Simulation summary

When Hg2ZnTe3 (space group C2, no. 5) (under biaxial strain of +1% in the (001) plane) is calculated with GW (G₀W₀@PBE), the calculated electronic band gap is 1.23 eV.

We ran r²SCAN+rVV10 on PbGeAs2 (space group R3m, no. 160) and found that its calculated electronic band gap is 0.00 eV.

We ran LDA+U on Pb3TiO5 (space group I4/mcm, no. 140) (keeping the Ba3TiO5 lattice) and found that its calculated electronic band gap is 1.66 eV.

We ran GGA-PBEsol on a sheet of GeMoTe3 (remark: not the ground state) and found that its calculated electronic band gap is 0.00 eV.

We ran GGA-PBE on InGaAlAs3 (space group Imm2) and found that its calculated electronic band gap is 0.52 eV.

When Co3PdGeSi3 (space group Pm, no. 6) is calculated with GGA-PBE, the calculated electronic band gap is 0.00 eV.

We ran HSE on Li4ZrTiSi2O10 (space group P4mm) and found that its calculated electronic band gap is 5.15 eV.

When Ga5AlSb6 (space group P3m1) (at 3 GPa) is calculated with r²SCAN, the calculated electronic band gap is 0.77 eV.

When NbVN2 (space group Pmm2) (+1.6% biaxial strain in the (001) plane, other dimensions held) is calculated with WC, the calculated electronic band gap is 0.00 eV.

We ran GGA-PBEsol on a sheet of ordered ReSeS0.5Te0.5 and found that its calculated electronic band gap is 0.00 eV.

We ran PBE+D3(BJ) on Zn4Te3S (space group P-43m) (-2.4% biaxial strain in the (001) plane, other dimensions held) and found that its calculated electronic band gap is 1.14 eV.

When Ge3Si5 (space group Cmm2) (at 4 GPa) is calculated with HSE, the calculated electronic band gap is 0.91 eV.

We ran HSE on ordered In0.5Ga0.25Al0.25P (space group P-4m2, no. 115) (keeping the In2GaAlAs4 lattice) and found that its calculated electronic band gap is 1.05 eV. In experiments on unstrained In0.5Ga0.25Al0.25P (alloy, F-43m), the band gap is 2.25 eV (disordered alloy, at direct-indirect crossover composition).

When Si2GeO6 (space group C222, no. 21) (at p = 20 GPa) is calculated with r²SCAN, the calculated electronic band gap is 3.59 eV.

When ZnAl2SiN4 (space group Pm, no. 6) is calculated with HSE06@PBE, the calculated electronic band gap is 3.96 eV.

When ordered Sn0.25Ge0.75S0.25Se0.75 (space group Pmm2, no. 25) (under uniaxial strain of -0.75% in the [001] direction) is calculated with GGA-PBEsol, the calculated electronic band gap is 0.00 eV.